DFT results

At the transition-state theory on r2SCAN+rVV10 (no better than guessing on published processes) level, the initial uptake of HfCl4 after the inhibitor trimethoxy(propyl)silane (100 Pa; a full layer wherever it stays) on H-terminated Si(100)-(2×1) (one H per dimer atom) vs. a-SiO₂ (4.1 OH/nm²) (P_prec = 10 Pa) (remark: this method missed its lab check on sticking probabilities; first steps on ideal surfaces, not a film's selectivity; one patch of a glass that a learned potential made; the limits are for a further step that takes 1 s or no time; the slab has a lower form; this approach missed its lab check on selectivity) shows a lower limit of log10 of the uptake rate on H-terminated Si over that on SiO2 (150 °C) of -20.1, a lower limit of log10 of the uptake rate on H-terminated Si over that on SiO2 (250 °C) of -17.1, a lower limit of log10 of the uptake rate on H-terminated Si over that on SiO2 (350 °C) of -15.0, a upper limit of log10 of the uptake rate on H-terminated Si over that on SiO2 (150 °C) of -13.7, a upper limit of log10 of the uptake rate on H-terminated Si over that on SiO2 (250 °C) of -11.9 and a upper limit of log10 of the uptake rate on H-terminated Si over that on SiO2 (350 °C) of -10.7. According to ωB97M-V//ωB97X-D3(BJ), vapor-phase SiH₄ addition to MoO₂F₂ producing Mo(SiH₃O)(OH)F₂ (remark: not checked against measurements) has a reaction enthalpy at 298 K of -55.4 kJ/mol, a Gibbs energy of reaction at 100 °C and 1 bar of -18.1 kJ/mol, a Gibbs energy of reaction at 200 °C and 1 bar of -7.0 kJ/mol, a Gibbs energy of reaction at 300 °C and 1 bar of 3.9 kJ/mol and a Gibbs energy of reaction at 400 °C and 1 bar of 14.8 kJ/mol. According to ωB97M(2) with measured sublimation enthalpies, the reaction Ru(dmbd)(CO)3(g) + 15 H2O(g) → Ru(s) + 9 CO2(g) + 20 H2(g) (dmbd: 2,3-dimethylbutadiene) (remark: the same calculation in ωB97M-V missed its lab check) has a reaction enthalpy at 298 K of 6.03 eV. According to scalar-relativistic Hartree-Fock, a pair of neutral Ge and Rh atoms in vacuum (b = 0 trajectory on the lowest electronic state found, as a function of relative translational energy) (remark: not checked against measurements) has a distance of closest approach (at 1000 eV) of 0.623 Å and a distance of closest approach (at 3000 eV) of 0.4518 Å. According to r2SCAN+rVV10, polar orthorhombic (Pca21) Hf0.25Zr0.75O2 (stress-free, one quasi-random Zr24Hf8O64 cell) (remark: not checked against measurements) has a mean optical permittivity of 4.98. According to rev-vdW-DF2, CHCHCHCHC* → CHCCHCHC* + H* on the Al-terminated θ-CuAl₂(001) surface (remark: not checked against measurements) has a reaction energy (each species adsorbed separately) of -0.10 eV. At the HSE06 on r2SCAN+rVV10 geometries level, Hf₀.₅Zr₀.₅O₂ in the orthorhombic Pbcn structure with 6.25% Ce substitution on the cation sublattice (coherent with the (001) plane of the polar phase at -1% biaxial strain, in its own most stable orientation, one SQS supercell (Hf₁₅Zr₁₅Ce₂O₆₄)) (remark: not checked against measurements) shows a highest filled level relative to the polar Pca21 film's (aligned at the anions) of -0.31 eV and a lowest empty level relative to the polar Pca21 film's (aligned at the anions) of -0.22 eV. At the CCSD(T)//PBE0-D3(BJ) level, the gas-phase reaction WCl3(OH)3 → WCl2(OH)3 + Cl shows a bond dissociation enthalpy at 298 K of 235.0 kJ/mol. According to r2SCAN with HSE06 band edges, Mn on Ga's site in ZnInGaO4 in R3m (remark: a further charge may be stable; this method missed its lab check) has a lowest stable charge of 0.00 e. According to B3LYP-D4/C-PCM, the third intermediate in the aqueous cleavage of the Ge-O bond of Ge(OH)2F-OGe(OH)3 (a cluster model of GeO2) by HF2⁻ (3 further explicit waters, etchant at 1 mol/L, associative path; at this point: adduct) has a Ge-O distance (bond to the leaving group) of 2.061 Å. According to RPBE//rev-vdW-DF2, Si2H6 adsorbed on Mo(110) precovered with 8.0 O per nm² (1.12 nm² cell) (remark: the same calculation in rev-vdW-DF2 missed its lab check on clean surfaces; the layer rearranges into a higher form than its reference, and a lower one may exist; an adsorbate has partly split; an adsorbed state may be short-lived; it may split as it lands) has an adsorption energy (negative if bound) of -1.06 eV. At the r2SCAN with HSE06 band edges level, a Pt interstitial (Ptᵢ) in GeSi₃ in P-4m2, No. 115 (alloy with ordered site occupancies) (remark: a lower state may be missing; a further charge may be stable; this method missed its lab check) shows an only stable charge of 0.00 e.